DFT results

[r²SCAN] TaSiC2 [No. 160], (11-20) facet, 9.6 Å thick: work function = 3.98 eV
[PBE] HfNb3N4 [No. 44], (100) facet, 4.5 Å thick: surface energy = 2.38 J/m^2
[PBEsol] chalcopyrite AgGaSe2, (110) facet, 4.3 Å thick: conduction band minimum below the vacuum level = 3.67 eV
[PBE+D3(BJ)] Bi2O2Se [No. 139], (101) facet, 3.7 Å thick: ionisation energy = 4.95 eV; vs experimental value: Bi2O2Se (I4/mmm): ionisation energy 5.1 eV (n-type, valence band level)
[r²SCAN] AlB3P2Sb2 [No. 35], selenium atom occupying a phosphorus lattice site, 1 out of 8: ΔE_sub = 0.93 eV
[HSE06@PBE] α-quartz SiO2 [P3221], (0001) surface, 9.1 Å film: ionisation energy = 9.76 eV; vs experimental value: SiO2 (amorphous): ionisation energy 9.4 eV
[PBE] 2H-Au, (0001) facet, 21.9 Å thick (remark: doubtful): surface energy = 0.62 J/m^2; vs experimental value: Au (Fm-3m): mean surface energy 1.41 J/m² (near melting point)
[r²SCAN+D3(BJ)] fluorite CdF2, (110) facet, 9.5 Å thick: surface energy = 0.82 J/m^2